Rh (Fm3̄m), C-N pair (interstitial C and interstitial N), 108-site supercell, pair separation 4.05 Å, 1 common host neighbor, C coordinated by 6 Rh and N by 6 Rh; r2SCAN meta-GGA (remark: not checked against measurements); binding energy (positive for attraction) -0.266 eV
atomic H adsorbed on Al-terminated RuAl(100) precovered with 13.6 H per nm², 1.61 nm² cell; optB88-vdW//rev-vdW-DF2 (remark: the same calculation in rev-vdW-DF2 missed its lab check on clean surfaces; the clean surface's cell may differ in width); adsorption energy difference from the bare surface (positive if weaker) -0.05 eV
an intermediate of the gas-phase reaction Ru(cyclo[CHCHCHCHN])(EtCp) + Si(CH3)(OSiH3)3 → Ru(cyclo[CHCHCHCHN])(CH3) + Si(OSiH3)3(cyclo[C(CH2CH3)CHCHCHCH]), singlet, whose only reacting bonds are the old Ru-C and the new Ru-C; second reactant: a molecular model of a methyl; surface modeled: a low-k organosilicate; r2SCAN-D4//ωB97X-D3(BJ) (remark: not checked against measurements); enthalpy relative to the separated reactants at 298 K 167.9 kJ mol⁻¹
hydroxyl-terminated monoclinic HfO₂(1̄11) with 2.3 terminal and 2.3 bridged OH per nm², band of the antisymmetric deformation of CH3 bonded to C (4 modes per cell) at the reacting site after the step O-H* + AlEt3 → O-AlEt2* + C2H6, cell area 1.3 nm²; DFT (PBEsol) (remark: not checked against measurements; the product may have lower forms); per-cell infrared absorption intensity for light polarized normal to the surface 6.2 km/mol
gas-phase protolysis NiCp2 + CH3C(O)OH → Ni(CH3C(O)O)Cp + CpH; transition-state theory with Eckart tunneling on PW6B95-D3(BJ)//ωB97X-D3(BJ) (remark: the same calculation in ωB97M-V missed its lab check on rates); log10 k at 100 °C (high-pressure limit, k in cm³ molecule⁻¹ s⁻¹) -24.2; log10 k at 200 °C (high-pressure limit, k in cm³ molecule⁻¹ s⁻¹) -22.1; log10 k at 300 °C (high-pressure limit, k in cm³ molecule⁻¹ s⁻¹) -20.6; log10 k at 400 °C (high-pressure limit, k in cm³ molecule⁻¹ s⁻¹) -19.6
HF-treated Si(111) (starting termination of one H per top Si, uptake of 2.6 HF per nm²), recoil ejection of Si2HF3 from the surface, recoil group: whole Si₂HF₃, direction: outward normal, Si-Si bonds to surface: 2, depth of group's Si below highest atom: 2.96 Å, cell: 1.15 nm², temperature: 0 K; r2SCAN molecular dynamics (remark: not checked against measurements; it's so stretched that it may come apart); estimated outward kinetic energy of the ejected Si₂HF₃ after a recoil of 15.97 eV 7.05 eV
wurtzite AlN (P63mc), Li on Al's site next to O on N's site, charge +1, spin 1, about Cs symmetry, nucleus: Al with 4 N at 1.87 to 1.89 Å, 1.89 Å from the atom with the most spin, mean of 2 alike, the higher in isotropic coupling's size of 2 such; PBEsol on HSE06 geometries (remark: the isotropic part lacks core polarization); isotropic component of the aluminum-27 hyperfine interaction -10.3 MHz; axial part b of the aluminum-27 hyperfine interaction (A∥ = A_iso + 2b) 0.29 MHz
alpha-quartz SiO2 (P3221), Al on Si's site next to interstitial Li, charge 0, atom: Li with 4 O at 1.91 to 2.00 Å, 1 Al at 2.60 Å and 1 Si at 2.61 Å, part of the defect; HSE06 ΔSCF on r2SCAN geometries (remark: such values missed their lab check, which had only other elements); Li 1s binding energy minus that of interstitial lithium in charge state +1 -1.51 eV
amorphous indium-gallium oxide (2:1 In:Ga), O atom (of a hydroxyl; neighbours In at 2.22 Å (which has 6 O), In at 2.24 Å (5 O), In at 2.41 Å (4 O); H at 0.989 Å; 0.99 Å from the defect) at interstitial H (charge -1; as a hydroxyl; nearest metals Ga at 2.4 Å, In at 2.5 Å, In at 2.6 Å, In at 2.6 Å and In at 2.9 Å); r2SCAN meta-GGA (remark: not checked against measurements; a learned potential made the glass; it may ionize in a larger cell; metals trap two of the electrons, and in HSE06 such forms are almost never as stable as charge +1; without the cell's charged background, about 0.2 eV higher per unit of positive charge; with the core hole its sign may differ); initial-state contribution to the O 1s binding energy shift from the average over O atoms in the defect-free film 0.66 eV; initial-state contribution to the O 1s binding energy shift, referenced to the same atom with no defect present 0.48 eV
HfZrO₄ (Pc), Al_Zr-Ti_Hf complex, polar orthorhombic phase, Hf and Zr in alternate (001) planes, charge -2, spin 1/2, about C1 symmetry, nucleus: Zr with 7 O at 2.05 to 2.23 Å, 3.4 Å from the atom with the most spin; PBEsol on HSE06 geometries (remark: hardly checked against measurements for such a metal; the isotropic part is numerically unsure by about 3 MHz; the isotropic part lacks core polarization); isotropic ⁹¹Zr HFCC -7.26 MHz
hydroxylated (0001) surface of hexagonal La₂O₃ with 10.0 OH groups per nm², Si atom (in Cl3Si; bonded to 3 Cl, and to O of the surface) of reacted SiCl4 (split into Cl3Si (on O) and Cl (on La)), adsorption density 0.83 nm⁻²; PBEsol ΔSCF on r2SCAN+rVV10 geometries (remark: not checked against measurements; one of several forms of this termination; the surface is metastable, as it has a lower form; other products may be lower; a little less sure, as it converged slowly); Si 2p3/2 CLS relative to Si coordinated to 4 Cl in an isolated SiCl₄ molecule -3.47 eV
amorphous gallium-zinc oxide (5:1 Ga:Zn), O atom (bonded to 2 Ga and 1 Zn; 3.65 Å from the defect) at interstitial H (charge -1; as a hydroxyl; nearest metals Ga at 2.4 Å, Ga at 2.6 Å, Zn at 2.7 Å, Ga at 3.0 Å and Ga at 3.2 Å); r2SCAN meta-GGA (remark: not checked against measurements; a learned potential made the glass; metals trap two of the electrons; includes a lasting rearrangement of the glass; without the cell's charged background, about 0.2 eV higher per unit of positive charge; with the core hole its sign may differ); initial-state contribution to the O 1s binding energy shift from the average over O atoms in the defect-free film 0.24 eV; initial-state contribution to the O 1s binding energy shift, referenced to the same atom with no defect present 0.02 eV
GaAs (F4̄3m), Si on Ga's site at the As core of the Frank partial of vacancy type, 1/3⟨111⟩ partial dislocation, line along ⟨110⟩, fault in the (111) plane, core configuration of lowest energy found, periodic images of the defect 16.0 Å apart along the line; r2SCAN meta-GGA (remark: this method missed its lab check in Si; includes the potential of a charged line, which depends on the cell); binding energy to the dislocation in charge state +1 (positive = attractive) 0.41 eV
amorphous indium-gallium oxide (1:2 In:Ga), Ga atom (bonded to 5 O; 2.49 Å from the defect) at interstitial H (charge +1; as a hydroxyl; nearest metals Ga at 2.5 Å, In at 2.6 Å, Ga at 2.6 Å, In at 2.7 Å and In at 2.9 Å); r2SCAN meta-GGA (remark: not checked against measurements; a learned potential made the glass; without the cell's charged background, about 0.2 eV higher per unit of positive charge; with the core hole its sign may differ); initial-state contribution to the Ga 1s binding energy shift from the average over Ga atoms in the defect-free film 0.20 eV; initial-state contribution to the Ga 1s binding energy shift, referenced to the same atom with no defect present 0.36 eV
Si₂Ge≡Si• defect at the SiO₂/Si₀.₇₅Ge₀.₂₅(110) interface, Si₀.₇₅Ge₀.₂₅ pseudomorphic to Si, 0.8 Å into the Si0.75Ge0.25 from interface 2, total charge +1, reaction: Si-H + H on an anion → bare Si + H2; HISS (remark: one path at one site in one model; the H2 is bound to the site; the same calculation in HSE06 missed its lab check); backward barrier 0.27 eV
Ti2CN (I41/amd), Cd on Ti's site, an ordered alloy; RPBE on r2SCAN geometries (remark: not checked against measurements); Cd impurity formation energy, referenced to bulk Cd and bulk Ti 6.51 eV
β-Ga₂O₃ (C2/m), Hf_Ga-Mg_Ga complex, charge +1, spin 1/2, on the Ga site with 6 O at a mean 2.00 Å and the Ga site with 6 O at a mean 2.00 Å, about C1 symmetry, nucleus: Mg with 6 O at 1.98 to 2.12 Å, part of the defect, 2.12 Å from the atom with the most spin; HSE06 hybrid DFT (remark: the isotropic part lacks core polarization); principal value of A(²⁵Mg) with the lowest magnitude 1.53 MHz; ²⁵Mg A-tensor eigenvalue ranked second by absolute value 2.40 MHz; largest-magnitude principal value of the ²⁵Mg hyperfine tensor 2.41 MHz
dissociation of adsorbed NH₃ into adsorbed NH₂ and H on CH₂CHCHCH₂-precovered Mo(110) (1.8 CH₂CHCHCH₂ per nm²), surface cell area 1.12 nm²; harmonic transition-state theory on rev-vdW-DF2 (remark: this method missed its lab check on clean surfaces' barriers; the layer has a lower arrangement that the search missed; any barrier to entering the layer is left out); log10 γ (reaction probability per gas-phase collision with the surface, no blocking by the layer, 300 °C) -0.4
Ge(111), with one H on each top Ge atom, after replacing 2.4 H per nm² by Br, 1.25 nm² cell; r2SCAN+rVV10 (remark: this method missed its lab check on level shifts); shift of the vacuum level from the unmodified surface, relative to the potential deep in the slab 0.77 eV
intermediate in the gas-phase formation of ReHF₅ and AlH₂F from ReF₆ and AlH₃ via ligand exchange, doublet, both the original and the newly formed bonds present; ωB97M-V//ωB97X-D3(BJ) (remark: not checked against measurements; strong spin-orbit coupling is left out); enthalpy relative to the separated reactants at 298 K -116.8 kJ mol⁻¹
SrTiO₃ in the cubic Pm-3m structure with 1.23% of the O atoms replaced by H (6.2×10²⁰ cm⁻³), periodic dopants in charge state q = 0, undoped lattice parameters from r2SCAN, w/o SOC; TASK on r2SCAN geometries (remark: not checked against measurements); free-electron-to-donor ratio n/ND 1
electron-impact cracking of MoCl₅(NiPr₂) gas to MoCl₄(NiPr₂)⁺ + Cl + 2e⁻; ωB97M-V//ωB97X-D3(BJ) (remark: not checked against measurements; spin-contaminated); thermodynamic energy threshold E_thr at 0 K 9.22 eV
reaction cyclo[CH(SiH₂)CHCHCHCH]* → cyclo[CH(SiH)CHCHCHCH]* + H* on Si-terminated HfSi(210) (axes b < c < a); rev-vdW-DF2; r(Si···H) of the scissile bond in the transition structure 1.76 Å; abs(ν_imag) at the TS, rigid slab 440 cm⁻¹; total net Bader charge of the adsorbed species in the TS geometry -0.71 e; zero-point energy correction to the forward activation energy -0.03 eV
Pd in place of one W atom 2.2 Å below the W(110) surface; r2SCAN+rVV10 on rescaled rev-vdW-DF2 geometries (remark: the same calculation in rev-vdW-DF2 missed its lab check on pure metals); ΔE_sub (Pd from Pd(s), W to W(s)) 1.33 eV; segregation energy relative to the equivalent site 4.4 Å below the surface (negative if this site is favored) -0.07 eV